Relaxed structures from a DFT study of Fe on Ga's site at the perfect basal screw dislocation in GaN (P63mc)

They can include metastable forms and reference structures, such as a clean host or a free molecule. Learned potentials proposed many of the starting structures, and made any amorphous part.

The defect in the dipole's cell (FeGa287N288, net moment 5 μB), relaxed in r2SCAN:
576
Lattice="16.6421 -15.5336 1.5917 16.5744 15.5336 -1.592 0 0 12.7345" pbc="T T T"
N 23.269 7.442 -0.691
Ga 10.366 8.08 -0.623
N 12.207 7.449 -0.473
Ga 21.432 8.091 -0.519
N 21.436 10.044 -0.496
Ga 12.212 10.666 -0.483
N 21.43 4.874 -0.412
Ga 12.22 5.499 -0.417
N 17.738 7.458 -0.409
Ga 15.898 8.091 -0.399
N 15.9 10.041 -0.4
Ga 17.739 10.68 -0.396
Ga 21.406 2.922 -0.258
N 15.905 4.864 -0.315
Ga 17.741 5.508 -0.327
N 17.735 12.631 -0.321
Ga 15.896 13.266 -0.294
N 12.204 2.262 -0.185
N 17.726 2.275 -0.143
Ga 15.894 2.915 -0.149
N 15.931 -0.318 0.134
Ga 17.76 0.328 0.107
N 21.454 -0.322 0.196
Ga 12.241 0.317 0.179
N 3.86 2.275 0.21
Ga 29.744 2.912 0.199
N 17.769 -2.902 0.322
Ga 15.931 -2.268 0.297
Ga 23.265 0.339 0.279
N 12.246 -2.918 0.389
Ga 21.466 -2.274 0.419
N 10.43 -0.324 0.377
N 26.006 2.243 0.358
Ga 10.413 -2.268 0.532
N 23.301 -2.898 0.64
Ga 7.609 2.903 0.563
N 7.613 4.853 0.613
Ga 26.051 5.489 0.627
N 10.404 -5.5 0.652
Ga 23.31 -4.852 0.661
N 27.014 -5.503 0.947
Ga 6.7 -4.848 0.937
Ga 24.202 8.085 0.88
N 6.69 -2.893 0.964
Ga 24.221 2.898 1.018
N 24.22 4.849 0.974
Ga 9.444 5.489 0.966
N 9.431 7.441 0.954
Ga 27.026 -2.274 1.072
N 20.501 7.46 1.087
Ga 13.135 8.085 1.126
N 13.138 10.034 1.115
Ga 20.504 10.679 1.112
N 28.858 -2.921 1.21
Ga 4.854 -2.271 1.175
N 27.048 -0.33 1.238
N 9.393 2.248 1.243
N 13.147 4.859 1.199
Ga 20.501 5.511 1.181
N 14.975 7.453 1.193
Ga 18.661 8.095 1.175
N 18.664 10.045 1.187
Ga 14.975 10.675 1.194
Ga 6.644 0.35 1.319
N 18.664 4.872 1.27
Ga 14.982 5.502 1.263
N 14.975 12.624 1.282
Ga 18.658 13.268 1.279
N 4.838 -0.319 1.392
Ga 28.854 0.316 1.423
N 20.471 2.273 1.375
Ga 13.136 2.912 1.397
Ga 18.647 2.921 1.427
N 32.537 -0.318 1.461
Ga 1.148 0.328 1.484
N 14.969 2.27 1.458
N 15.003 -13.263 1.727
N 18.688 -0.316 1.725
Ga 15.001 0.322 1.708
Ga 20.513 0.338 1.738
Ga 18.679 -12.612 1.754
N 13.176 -0.323 1.786
N 28.814 2.262 1.781
Ga 4.794 2.926 1.842
N 18.698 -10.661 1.913
Ga 15.015 -10.031 1.922
N 15.009 -2.909 1.905
Ga 18.694 -2.266 1.906
Ga 26.987 2.906 1.948
N 13.18 -10.674 1.988
Ga 20.534 -10.021 2
N 15.008 -8.08 1.993
Ga 18.695 -7.438 2.009
N 18.698 -5.488 1.999
Ga 15.009 -4.859 1.993
N 20.531 -2.902 2.011
Ga 13.171 -2.272 1.953
N 24.3 -0.316 2.034
Ga 9.445 0.319 1.96
N 6.59 2.242 2.026
N 20.534 -8.072 2.096
Ga 13.168 -7.448 2.061
N 13.171 -5.499 2.074
Ga 20.539 -4.854 2.073
N 9.464 -8.092 2.233
N 9.463 -2.906 2.165
Ga 24.251 -2.259 2.241
N 26.996 4.851 2.179
Ga 6.663 5.489 2.195
Ga 24.236 -7.45 2.305
N 24.243 -5.495 2.275
Ga 9.472 -4.857 2.257
N 7.634 -5.494 2.506
Ga 26.081 -4.86 2.525
Ga 7.64 -2.256 2.545
N 23.269 7.443 2.493
N 26.073 -2.91 2.621
N 10.388 4.85 2.598
Ga 23.271 5.488 2.577
Ga 10.365 8.082 2.56
N 23.198 2.241 2.74
N 12.206 7.449 2.711
Ga 21.432 8.092 2.664
N 21.436 10.044 2.687
Ga 12.21 10.668 2.7
N 3.921 -2.902 2.767
Ga 29.779 -2.273 2.829
N 7.688 -0.312 2.757
Ga 26.055 0.317 2.831
Ga 10.378 2.907 2.833
N 21.429 4.876 2.772
Ga 12.22 5.499 2.767
N 17.738 7.458 2.774
Ga 15.897 8.091 2.785
N 15.9 10.041 2.784
Ga 17.738 10.68 2.787
Ga 21.403 2.926 2.928
N 15.904 4.865 2.869
Ga 17.74 5.509 2.856
N 17.734 12.631 2.863
Ga 15.895 13.266 2.89
N 29.786 -0.324 3
Ga 3.901 0.339 3.033
N 12.204 2.262 2.999
N 17.724 2.275 3.041
Ga 15.892 2.915 3.035
N 2.077 -0.316 3.05
Ga 31.609 0.322 3.072
N 17.758 -13.259 3.324
Ga 15.926 -12.618 3.334
N 15.928 -0.318 3.317
Ga 17.757 0.328 3.29
N 21.445 -0.319 3.382
Ga 12.241 0.317 3.363
N 3.86 2.275 3.393
Ga 29.744 2.912 3.382
N 15.938 -10.669 3.5
Ga 17.774 -10.025 3.511
N 17.769 -2.903 3.506
Ga 15.93 -2.268 3.481
Ga 23.251 0.351 3.462
N 26.002 2.248 3.537
N 21.463 -10.657 3.593
Ga 12.253 -10.034 3.603
N 17.771 -8.075 3.594
Ga 15.931 -7.442 3.585
N 15.934 -5.492 3.586
Ga 17.773 -4.853 3.582
N 12.246 -2.918 3.572
Ga 21.463 -2.271 3.603
N 10.43 -0.324 3.56
N 12.24 -8.084 3.66
Ga 21.465 -7.442 3.703
N 21.47 -5.489 3.682
Ga 12.244 -4.865 3.672
Ga 10.413 -2.268 3.715
Ga 7.61 2.903 3.747
Ga 10.399 -7.45 3.81
N 10.404 -5.499 3.836
Ga 23.309 -4.848 3.844
N 23.298 -2.893 3.821
N 7.613 4.853 3.796
Ga 26.052 5.491 3.81
N 23.302 -8.09 3.875
N 27.012 -5.5 4.13
Ga 6.7 -4.848 4.12
N 6.69 -2.893 4.147
Ga 9.443 5.49 4.15
N 9.43 7.443 4.138
Ga 24.202 8.087 4.063
Ga 24.218 2.905 4.203
N 24.221 4.854 4.158
Ga 27.02 -2.269 4.254
N 20.5 7.462 4.27
Ga 13.134 8.087 4.31
N 13.136 10.036 4.298
Ga 20.504 10.68 4.296
N 28.853 -2.919 4.393
Ga 4.854 -2.271 4.359
N 27.035 -0.325 4.416
N 9.393 2.248 4.427
N 13.147 4.859 4.382
Ga 14.981 5.503 4.447
Ga 20.5 5.514 4.364
N 14.974 7.453 4.376
Ga 18.661 8.096 4.359
N 18.664 10.046 4.37
Ga 14.974 10.676 4.378
Ga 6.644 0.35 4.502
N 18.663 4.873 4.454
N 14.972 12.625 4.466
Ga 18.658 13.268 4.463
N 4.838 -0.319 4.575
N 32.535 -0.318 4.646
Ga 28.846 0.317 4.605
N 14.968 2.27 4.642
N 20.467 2.275 4.559
Ga 13.135 2.912 4.581
Ga 18.644 2.922 4.611
Ga 1.147 0.328 4.668
N 15.003 -13.263 4.911
Ga 18.679 -12.612 4.938
N 18.683 -0.316 4.908
Ga 14.999 0.322 4.891
Ga 20.505 0.34 4.922
N 13.175 -0.323 4.97
N 28.812 2.263 4.964
Ga 4.794 2.926 5.025
N 18.698 -10.661 5.097
Ga 15.015 -10.031 5.105
N 15.008 -2.909 5.089
Ga 13.17 -2.272 5.137
Ga 18.691 -2.266 5.09
Ga 9.446 0.319 5.143
Ga 26.985 2.908 5.129
N 13.181 -10.674 5.171
Ga 20.534 -10.021 5.184
N 15.009 -8.08 5.176
Ga 13.168 -7.447 5.244
Ga 18.695 -7.438 5.193
N 18.698 -5.488 5.183
Ga 15.009 -4.859 5.176
N 20.529 -2.902 5.194
N 24.291 -0.31 5.212
N 6.59 2.242 5.21
N 20.534 -8.072 5.28
N 13.171 -5.499 5.258
Ga 20.538 -4.854 5.256
N 9.463 -2.906 5.348
N 9.465 -8.09 5.416
Ga 9.472 -4.856 5.44
Ga 24.247 -2.253 5.425
N 26.996 4.852 5.362
Ga 6.663 5.49 5.378
Ga 24.236 -7.448 5.488
N 24.242 -5.492 5.458
N 7.634 -5.492 5.689
Ga 26.079 -4.856 5.708
Ga 7.64 -2.256 5.729
N 23.268 7.448 5.676
Ga 10.365 8.084 5.744
N 26.069 -2.906 5.804
N 10.388 4.851 5.782
Ga 23.27 5.495 5.758
Ga 21.431 8.094 5.848
N 3.921 -2.901 5.95
N 7.688 -0.312 5.941
N 23.195 2.247 5.921
N 12.206 7.45 5.894
N 21.435 10.046 5.871
Ga 12.208 10.67 5.884
Ga 29.775 -2.272 6.012
Ga 26.044 0.321 6.015
Ga 10.378 2.907 6.017
N 21.429 4.88 5.955
Ga 12.219 5.5 5.95
Ga 17.739 5.509 6.04
N 17.738 7.459 5.958
Ga 15.897 8.092 5.968
N 15.9 10.042 5.967
Ga 17.738 10.681 5.971
N 17.734 12.631 6.046
Ga 21.4 2.93 6.11
N 15.904 4.865 6.052
Ga 15.895 13.266 6.073
N 2.077 -0.316 6.233
N 29.777 -0.323 6.183
Ga 3.901 0.339 6.216
N 12.204 2.262 6.183
N 17.723 2.275 6.225
Ga 15.891 2.916 6.219
Ga 31.604 0.322 6.255
N 17.757 -13.259 6.507
Ga 15.926 -12.619 6.518
N 15.926 -0.318 6.501
Ga 12.241 0.317 6.547
Ga 17.754 0.328 6.474
N 21.439 -0.319 6.561
Ga 23.237 0.361 6.641
N 3.86 2.275 6.577
Ga 29.742 2.912 6.565
N 15.938 -10.669 6.684
Ga 17.774 -10.025 6.694
N 17.768 -2.903 6.69
Ga 15.929 -2.268 6.665
N 10.43 -0.324 6.744
N 25.997 2.252 6.718
N 21.463 -10.657 6.777
Ga 12.253 -10.034 6.786
N 12.24 -8.083 6.843
N 17.771 -8.075 6.777
Ga 15.931 -7.442 6.768
N 15.934 -5.492 6.77
Ga 17.772 -4.854 6.766
N 12.246 -2.918 6.756
Ga 21.46 -2.27 6.786
Ga 21.465 -7.442 6.887
N 21.47 -5.489 6.865
Ga 12.244 -4.865 6.855
Ga 10.413 -2.268 6.899
Ga 7.609 2.903 6.93
Ga 10.4 -7.449 6.994
N 10.404 -5.497 7.019
Ga 23.308 -4.847 7.028
N 23.296 -2.89 7.006
N 7.613 4.853 6.98
Ga 26.053 5.495 6.992
N 23.302 -8.09 7.058
Ga 24.202 8.086 7.247
N 27.01 -5.497 7.313
Ga 6.701 -4.848 7.304
N 6.69 -2.893 7.331
N 24.222 4.866 7.337
Ga 9.443 5.49 7.333
N 9.43 7.443 7.321
Ga 27.014 -2.266 7.439
Ga 24.214 2.92 7.381
Ga 4.854 -2.271 7.542
Ga 20.5 5.515 7.548
N 20.5 7.463 7.454
Ga 13.134 8.087 7.493
Ga 18.661 8.096 7.543
N 13.138 10.035 7.48
Ga 20.504 10.68 7.48
N 28.848 -2.916 7.577
N 27.022 -0.32 7.605
N 9.393 2.248 7.611
N 13.147 4.859 7.566
N 18.664 4.873 7.637
Ga 14.982 5.503 7.631
N 14.975 7.453 7.56
N 18.664 10.046 7.554
Ga 14.975 10.675 7.561
N 14.974 12.625 7.648
Ga 18.658 13.268 7.646
Ga 6.644 0.35 7.686
N 20.467 2.274 7.742
N 4.838 -0.319 7.759
N 32.536 -0.318 7.827
Ga 28.84 0.317 7.791
N 14.968 2.27 7.826
Ga 13.135 2.912 7.765
Ga 18.645 2.922 7.795
Ga 1.148 0.328 7.851
N 15.001 -13.263 8.094
Ga 18.679 -12.612 8.121
N 18.68 -0.316 8.09
Ga 15 0.322 8.076
Ga 20.506 0.338 8.105
N 28.809 2.263 8.147
N 13.176 -0.323 8.154
Ga 4.794 2.926 8.209
N 18.698 -10.661 8.28
Ga 15.015 -10.031 8.289
N 15.009 -2.909 8.273
Ga 13.171 -2.272 8.321
Ga 18.692 -2.266 8.273
Ga 9.445 0.319 8.327
Ga 26.983 2.907 8.31
N 13.18 -10.674 8.355
Ga 20.534 -10.021 8.367
N 15.008 -8.08 8.36
Ga 13.168 -7.447 8.428
Ga 18.694 -7.439 8.376
N 13.171 -5.499 8.442
N 18.697 -5.488 8.366
Ga 15.009 -4.858 8.36
Ga 20.538 -4.855 8.44
N 20.529 -2.903 8.377
N 24.27 -0.304 8.389
N 6.59 2.242 8.393
N 20.534 -8.072 8.463
N 9.463 -2.906 8.532
N 26.994 4.851 8.545
N 9.466 -8.087 8.599
N 24.241 -5.492 8.641
Ga 9.472 -4.856 8.624
Ga 24.236 -2.253 8.613
Ga 6.663 5.489 8.561
Ga 24.235 -7.448 8.672
N 7.634 -5.492 8.874
Ga 26.077 -4.854 8.892
Ga 7.64 -2.256 8.913
Ga 23.271 5.49 8.942
N 23.268 7.445 8.861
Ga 10.366 8.082 8.926
N 26.063 -2.901 8.989
N 10.388 4.85 8.965
Ga 21.432 8.092 9.032
N 3.921 -2.901 9.133
N 7.688 -0.312 9.125
N 23.21 2.26 9.071
N 21.429 4.879 9.138
Ga 12.22 5.499 9.134
N 12.207 7.45 9.077
N 17.738 7.458 9.142
N 21.436 10.045 9.055
Ga 12.21 10.668 9.067
Ga 29.778 -2.271 9.194
Ga 26.045 0.324 9.217
Ga 10.378 2.907 9.2
N 15.905 4.865 9.236
Ga 17.74 5.508 9.224
Ga 15.898 8.091 9.152
N 15.9 10.041 9.151
Ga 17.738 10.681 9.154
N 17.734 12.631 9.23
Ga 21.407 2.927 9.287
Ga 15.895 13.266 9.256
N 2.077 -0.316 9.416
N 29.784 -0.323 9.362
Ga 3.901 0.339 9.4
Ga 31.608 0.322 9.437
N 12.204 2.262 9.366
N 17.724 2.274 9.41
Ga 15.893 2.915 9.403
N 17.757 -13.259 9.691
Ga 15.925 -12.618 9.701
N 15.929 -0.318 9.686
N 21.447 -0.321 9.729
Ga 12.241 0.317 9.731
Ga 17.758 0.328 9.659
Ga 29.742 2.912 9.749
Ga 15.93 -2.268 9.849
N 3.86 2.275 9.76
N 15.938 -10.669 9.868
Ga 17.774 -10.025 9.878
Ga 17.773 -4.853 9.949
N 12.246 -2.918 9.94
N 17.769 -2.902 9.874
N 10.43 -0.324 9.928
Fe 23.273 0.378 9.874
N 26.004 2.25 9.905
N 21.463 -10.657 9.96
Ga 12.252 -10.034 9.97
N 12.24 -8.084 10.027
N 17.771 -8.075 9.961
Ga 15.931 -7.442 9.952
N 15.934 -5.492 9.954
N 21.47 -5.49 10.049
Ga 12.244 -4.865 10.039
Ga 21.463 -2.268 9.968
Ga 21.465 -7.442 10.07
Ga 10.413 -2.268 10.083
Ga 7.609 2.903 10.114
N 23.302 -8.09 10.242
Ga 10.399 -7.45 10.178
N 10.404 -5.498 10.204
Ga 23.308 -4.848 10.213
N 23.298 -2.894 10.195
N 7.613 4.853 10.163
Ga 26.052 5.488 10.178
Ga 24.202 8.085 10.431
N 27.013 -5.5 10.493
Ga 6.7 -4.848 10.488
N 6.69 -2.893 10.515
N 24.219 4.848 10.524
Ga 9.444 5.489 10.517
N 9.431 7.442 10.504
Ga 27.023 -2.268 10.622
Ga 24.219 2.899 10.562
N 20.501 7.461 10.638
Ga 4.854 -2.271 10.726
N 13.147 4.859 10.749
Ga 20.501 5.512 10.732
N 14.975 7.453 10.744
Ga 13.135 8.086 10.677
Ga 18.661 8.095 10.726
N 13.138 10.034 10.664
N 18.664 10.045 10.737
Ga 14.976 10.675 10.744
Ga 20.504 10.68 10.663
N 28.855 -2.919 10.759
N 27.045 -0.325 10.782
N 9.393 2.248 10.794
N 18.665 4.871 10.821
Ga 14.982 5.502 10.814
N 14.975 12.624 10.832
Ga 18.658 13.268 10.83
N 4.838 -0.319 10.943
Ga 6.644 0.35 10.869
N 20.475 2.274 10.922
Ga 13.136 2.912 10.948
N 32.536 -0.318 11.011
Ga 1.148 0.328 11.034
Ga 28.853 0.318 10.972
N 14.969 2.27 11.009
Ga 18.65 2.921 10.977
N 15.001 -13.263 11.278
Ga 18.679 -12.612 11.305
N 13.176 -0.323 11.338
N 18.692 -0.314 11.276
Ga 15.001 0.322 11.26
Ga 20.521 0.337 11.283
N 28.813 2.263 11.332
Ga 4.794 2.926 11.392
N 13.179 -10.674 11.538
N 18.698 -10.661 11.464
Ga 15.015 -10.031 11.473
N 15.008 -8.081 11.544
N 18.698 -5.488 11.55
Ga 15.009 -4.859 11.544
N 15.009 -2.909 11.457
Ga 13.171 -2.272 11.505
Ga 18.694 -2.265 11.457
Ga 9.445 0.319 11.511
Ga 26.985 2.903 11.502
Ga 20.534 -10.021 11.551
N 20.534 -8.073 11.647
Ga 13.168 -7.448 11.612
Ga 18.695 -7.438 11.56
N 13.171 -5.499 11.626
Ga 20.539 -4.854 11.623
N 20.531 -2.901 11.562
N 24.339 -0.332 11.607
N 6.59 2.242 11.577
N 9.463 -2.906 11.716
N 26.995 4.849 11.73
Ga 6.663 5.489 11.745
N 9.464 -8.092 11.784
N 24.244 -5.495 11.825
Ga 9.472 -4.856 11.808
Ga 24.261 -2.265 11.799
Ga 24.236 -7.45 11.855
N 7.634 -5.493 12.057
Ga 26.084 -4.863 12.076
Ga 7.64 -2.256 12.096
N 10.388 4.85 12.149
Ga 23.272 5.487 12.128
N 26.082 -2.917 12.173
N 3.922 -2.902 12.317
N 7.688 -0.312 12.309
N 23.202 2.232 12.283
Ga 29.779 -2.273 12.379
Ga 26.066 0.304 12.396
Ga 10.378 2.907 12.384
N 29.786 -0.324 12.548
N 2.077 -0.316 12.6
Ga 3.901 0.339 12.584
Ga 31.61 0.322 12.621
N 17.757 -13.259 12.874
Ga 15.926 -12.618 12.884
N 15.938 -10.669 13.051
N 21.463 -10.657 13.144
Ga 17.774 -10.025 13.061
N 17.771 -8.075 13.145
Ga 15.931 -7.442 13.135
N 15.934 -5.492 13.137
Ga 17.773 -4.853 13.133
Ga 12.252 -10.035 13.154
N 12.239 -8.084 13.211
N 21.47 -5.49 13.232
Ga 12.244 -4.866 13.223
Ga 21.465 -7.442 13.254
N 23.302 -8.091 13.425
Ga 10.399 -7.451 13.362
